DFT results

FeTl2Se2 (space group Ibam) by r²SCAN+rVV10 (remark: not the ground state) => largest spin moment on one atom 3.378 μB
C18H19I2FeN6O3S2 (space group Cc) by RS-DDH => largest spin moment on one atom 4.012 μB
PuCl3 (space group P63/mmc) by LDA => largest spin moment on one atom 4.735 μB
NpBr4 (space group I41/amd), +1.5% (100) biaxial strain by optB86b-vdW+U+SOC => largest spin moment on one atom 2.242 μB, largest orbital moment on one atom, in size 0.122 μB